hydroxylated monoclinic-phase HfO2 (-111), OH site density 2.3 per nm² terminal plus 2.3 per nm² bridging, reaction O-H* + MoCl5 → O-MoCl4* + HCl (first ligand exchange), cell cross-section 1.31 nm² parallel to the surface; r2SCAN+rVV10 (remark: not checked against measurements; other bonds change too); reaction energy from separated reactants to separated products -1.52 eV
β-Si3N4(0001) with 6.0 × 10¹⁴ cm⁻² OH and 6.0 × 10¹⁴ cm⁻² NH, reaction O-H* + Hf(OtBu)4 → O-Hf(OtBu)3* + tBuOH (Hf(OtBu)4 = tetrakis(tert-butoxo)hafnium), cell footprint 1.50 nm²; r2SCAN+rVV10 (remark: not checked against measurements; the slab has a lower form); reaction energy with the products still adsorbed, referenced to the separated reactants -1.64 eV; reaction energy from the separated reactants to the separated products -0.93 eV; by-product desorption energy 0.71 eV
Si52N56H16 model of Si-rich a-SiN:H with 13% hydrogen content, reaction Si-N + NH3 → Si-NH2 + H-N of one molecule with one Si-N bond, arithmetic mean across 3 typical bonds; r2SCAN+rVV10 (remark: this method missed its lab check on reaction energies; the glass is a bond-switching model; many such bonds gave no path; at some sites the attacked bond doesn't fully break; at some sites it includes a lasting rearrangement of the glass); energy of reaction from the separated gas molecule and glass, negative when energetically favored 1.59 eV
reaction Ni(iPr-dad)2* → Ni(iPr-dad)* + iPr-dad* on Al/Ni-terminated NiAl(110), iPr-dad: 1,4-diisopropyl-1,4-diazabutadiene; r2SCAN+rVV10//rev-vdW-DF2 (remark: this method puts whole depositions too far uphill); reaction energy at infinite separation of the adsorbed species -1.80 eV